When V substituting for Zn (site 2 of 4) in Cd3HgZn4Te8 (R3m) (1 in 12) is calculated with BEEF-vdW (remark: doubtful: it includes the strain energy of another functional's geometry), the substitution energy is 1.29 eV.